DFT results

| crystal | case | functional | remark | zero-point correction to the energy of the molecule beside the bond before it reacts (relative to the free gas and the empty glass) [eV] | zero-point correction to the reaction energy (from the free gas and the empty glass) [eV] |
|---|---|---|---|---|---|
| hydrogenated amorphous silicon carbonitride (SiCN:H) with 39% H (modelled as Si36N22C28H54) | reaction Si-N + HCl → Si-Cl + H-N of one molecule with one Si-N bond, at one 1.79 Å bond picked for a low product and as typical, with the attacked Si bonded to 4 N, and the leaving N to 3 Si at angles of 112° and 127° to the bond | r2SCAN+rVV10 | the glass is a bond-switching model | 0.02 | 0.16 |